Simulation summary

With PBEsol on HSE06 geometries, we obtain for the Al-H pair (Al_Zr–H_i) in HfZrO4 (Pc) (polar orthorhombic phase, Hf and Zr in alternate (001) planes, charge -1, spin 1/2, about C1 symmetry, nucleus: Zr with 7 O at 2.09 to 2.48 Å, with the most spin) (remark: hardly checked against measurements for such a metal; this charge is never the stable one; much of the isotropic part may be the PAW potential's error; the isotropic part is numerically unsure by about 3 MHz; the orbital term is left out, and may be large; the isotropic part lacks core polarization) an isotropic component of the ⁹¹Zr hyperfine tensor of 44.8 MHz.
Calculations on Cr on Zr's site in monoclinic ZrO2 (P21/c) (charge -1, spin 3/2, about C1 symmetry, nucleus: Zr with 7 O at 2.05 to 2.27 Å, 3.12 Å from the atom with the most spin) with HSE (remark: hardly checked against measurements for such a metal; the isotropic part is numerically unsure by about 3 MHz; the isotropic part lacks core polarization) yield an isotropic component of the ⁹¹Zr hyperfine tensor of -3.91 MHz.
Calculations on the vacancy-H pair (Vac_O–H_i) in zircon (ZrSiO4) (charge -2, spin 1/2, about C1 symmetry, nucleus: Zr with 1 H at 1.87 Å and 6 O at 2.23 to 2.66 Å, with the most spin) with r2SCAN on HSE06 geometries (remark: hardly checked against measurements for such a metal; much of the isotropic part may be the PAW potential's error; the isotropic part is numerically unsure by about 3 MHz; the orbital term is left out, and may be large; the isotropic part lacks core polarization; in a test radical the isotropic part was over 25% off the all-electron value) yield an isotropic component of the ⁹¹Zr hyperfine tensor of 52.2 MHz.